We ran PBEsol on the band of the C-C stretch of CH3 bonded to C (mixed with the skeletal bend at C bonded to three C and Hf; 2 modes per cell) at the reacting site after the step O-H* + Hf(MeCp)2Me(OMe) → O-Hf(MeCp)2Me* + MeOH on hydroxylated (101) face of α-cristobalite SiO₂ with 4.9 OH nm⁻² present as single silanols (computational cell 1.6 nm² in area) (remark: not checked against measurements; the product may have lower forms; rough, from few k-points) and found that its infrared intensity (per cell, summed over both in-plane directions) is 16 km/mol.
When Ta on Hf's site next to Y on Hf's site in monoclinic HfO2 (space group P21/c) (in its lowest form at each charge) is calculated with HSEsol (remark: not checked against measurements), the relaxation volume (charge -1, Fermi level at the valence band top) is 6.5 Å³ and the relaxation volume (charge -1, Fermi level at the conduction band bottom) is 4.7 Å³.